DFT results

HSE06 on r2SCAN geometries gives interstitial Ru in amorphous Si$_{2}$N$_{2}$O (ensemble mean over amorphous models, lowest-energy site in each) (remark: not checked against measurements; a learned potential made the glass; the guest binds to a flaw of the glass in some cells) an ε(2+/1+) − E$_{v}$ of 0.98 eV, an ε(1+/0) − E$_{v}$ of 1.52 eV and an ε(0/1-) − E$_{v}$ of 2.48 eV.
scalar-relativistic r2SCAN predicts that an isolated pair of neutral Ir and Au atoms (lowest electronic state found, head-on collision, by centre-of-mass energy) (remark: not checked against measurements) has a closest-approach distance at 300 eV of 1.021 angstrom, a closest-approach distance at 1000 eV of 0.783 angstrom and a closest-approach distance at 3000 eV of 0.592 angstrom.
r2SCAN-D4/SMD//B3LYP-D4 with no outer waters gives the aqueous conversion of [FeF2(OH)(H2O)3] (distorted octahedral, sextet) to [FeF2(OH)(H2O)] (tetrahedral, sextet) (mass-balanced with liquid-phase water) (remark: not checked against measurements) a standard Gibbs energy change (ΔG°, 25 °C) of 11.9 kJ mol⁻¹.
r2SCAN+rVV10 predicts that a single Co adatom on Mo(1 ML, pseudomorphic)/Ta(110) (remark: the added element's arrangement is assumed) has a d$_{min}$(adatom–Mo) at the lowest-energy adsorption site of 2.37 angstrom, a perpendicular height over the clean surface's highest atom, in the most favorable site of 1.69 angstrom, a QTAIM (Bader) charge at the minimum-energy site of -0.29 e and an absolute Hirshfeld spin moment of the adatom at its most stable site of 1.90 Bohr magnetons.
PBEsol ΔSCF on HSE06 geometries predicts that a Hf atom (bonded to 6 O at 1.97 to 2.26 Å; bonded to the added O; 0.3 Å into the amorphous SiO2 from the SiO2/HfO2 interface nearest the channel's lower face) at interstitial O (charge -2; 0.8 Å into the amorphous HfO2 from the SiO2/HfO2 interface nearest the channel's lower face) in a stack of HfO$_{2}$/SiO$_{2}$ (IL)/Si(110) (remark: atoms' shifts narrowly missed their lab check; one small model of the interface; includes a wider rearrangement of the stack; without the defect, a final state kept from drawing electrons into an empty level; a final state kept from drawing electrons into an empty level; the frozen core made Hf's shifts 21% too large in test molecules) has a Hf 4f core-level shift relative to the same atom in the defect-free structure of -0.71 eV, a Hf 4f core-level shift in the initial-state approximation, with respect to the same atom in the absence of the defect of -0.68 eV and a Hf 4f chemical shift due to final-state effects, relative to the same atom in the defect-free system of -0.03 eV.
r2SCAN+rVV10 gives the reaction C6H6N* + H2O → aniline + OH* at a full inhibitor layer of aniline (bound by aniline → C6H6N* + ½ H2; 2.0 per nm²) on bare (110) face of tungsten (A = 1.48 nm² per cell) (remark: the saddle covers only part of the step; the top comes before the co-reactant splits) a d$_{TS}$(H–N) of the bond formed in the reaction of 3.30 angstrom, a d$_{TS}$(O–H) of the bond cleaved in the reaction of 0.96 angstrom, a N-W interatomic distance at the TS geometry (shorter of two bonds broken in the reaction) of 2.11 angstrom, a longer of the two scissile N–W bond lengths in the TS geometry of 2.29 angstrom, a smallest of the 11 scissile carbon–tungsten bond distances at the transition state of 2.12 angstrom and a longest carbon–tungsten distance in the transition state among the 11 such bonds broken in the reaction of 2.81 angstrom.
r2SCAN + Boltzmann transport with a constant mean free path predicts that ScIr$_{3}$Si$_{7}$ (scandium iridium silicide) (space group No. 167) (DFT-r2SCAN optimised crystal structure) (remark: not checked against measurements; its Fermi surface is small, so slight doping could change this greatly) has a transverse Lorentz-force magnetoresistance Δρ/ρ (mean over three axes, B × MFP = 100 T nm) of 2.4 %, a transverse Lorentz-force magnetoresistance Δρ/ρ (mean over three axes, B × MFP = 1000 T nm) of 170 %, a relative resistivity change from orbital motion in a longitudinal magnetic field, averaged over three axes at Bℓ = 100 T nm of 0.46 % and a relative resistivity change from orbital motion in a longitudinal magnetic field, averaged over three axes at Bℓ = 1000 T nm of 11 %.
ωB97M-V//ωB97X-D3(BJ) predicts that gaseous OsOF (name: fluorooxoosmium) has a multiplicity of the most stable spin state of 2.
r2SCAN+rVV10 gives initially bare NiSi(010), in the setting Pnma, whose b is the shortest axis, after adsorbing 3.5 Cl per nm² (1.13 nm² cell) (remark: the starting surface has a lower form) a number of broken back bonds per cell of 0.0.
B2GP-PLYP-D3(BJ)//ωB97X-D3(BJ) predicts that the gas-phase ion-pair formation e⁻ + pyridazine → C4H3N2⁺ (SMILES [c]1ccnnc1) + H⁻ + e⁻ (remark: not checked against measurements) has a thermochemical onset at 0 K of 12.65 eV.
ωB97M-V/C-PCM//B3LYP-D4 predicts that the aqueous cleavage of the In-O bond of In(OH)2(H2O)-OGa(OH)2(H2O) (a cluster model of an oxide of In, Ga, Zn or Sn, such as IGZO or ITO) by oxalic acid (3 further explicit waters, etchant at 1 mol/L, a path on which the metal first binds the new group) (remark: this method missed its lab check; includes the metal's uptake of water; the metal may hold too few waters; forms with a further bridge, which can be much lower, were left out) has a G(reactant complex) − G(separated reactants) at 25 °C of 28.8 kJ mol⁻¹, a G$_{rel}$ of the 1st TS (forming In–O bond, 25 °C, zero at separated reactants) of 44.7 kJ mol⁻¹, a Gibbs energy change at 25 °C from the separated reactants to the first intermediate (bond uncleaved, metal bearing a new group other than water) of -35.7 kJ mol⁻¹, a Gibbs free energy of the second intermediate (bond intact, new non-water ligand on the metal) relative to the separated reactants at 25 °C of -112.8 kJ mol⁻¹, a ΔG‡ for In-O bond cleavage via TS3 measured from the separated reactants at 25 °C of -32.7 kJ mol⁻¹ and a relative free energy of the product complex (PC) at 25 °C, with the sum of the isolated reactants set to zero of -59.7 kJ mol⁻¹.
LAK on r2SCAN geometries gives a Zn atom (bonded to 3 O; to 4 O without the defect; 1.74 Å from the defect) at an O vacancy (charge 0; the missing O was bonded to 1 In, 1 Ga and 2 Zn; nearest metals Ga at 1.7 Å, Zn at 1.7 Å, In at 1.8 Å, Zn at 2.3 Å and In at 3.4 Å) in In-Ga-Zn oxide (amorphous, 1:1:2 metal atomic ratio) (remark: such values missed their lab check; a learned potential made the glass) a ⁶⁷Zn NMR quadrupolar coupling parameter C_Q of -19.0 MHz.